formula  symmetry  case  functional  remark  midgap formation energy [eV]  thermodynamically stable charge state at EF = E_VBM + Eg/2 [e]
ordered inverse spinel zinc orthostannate  P4122, no. 91  point defect Au(Zn), Wyckoff position 4c, 4-fold coordinated by O, mean distance 1.99 Å, elemental reservoirs  rev-vdW-DF2 with HSE06 band edges  not checked against measurements  5.04  0.00
YAG (YAG)  -  point defect Si(i), using elemental reference phases for the atomic chemical potentials  r²SCAN with HSE06 band edges  a lower state may be missing; an unsure finite-size correction; not checked against measurements  2.63  4
InP (indium phosphide)  -  point defect O(i), using elemental reference phases for the atomic chemical potentials  r²SCAN+rVV10 with HSE06 band edges  a lower state may be missing; not checked against measurements  -1.28  0.00
orthorhombic ordered Hf0.5Zr0.5O2  Cmmm, no. 65  point defect Ti(Hf), using elemental reference phases for the atomic chemical potentials  r²SCAN with HSE06 band edges  not checked against measurements  1.68  0.00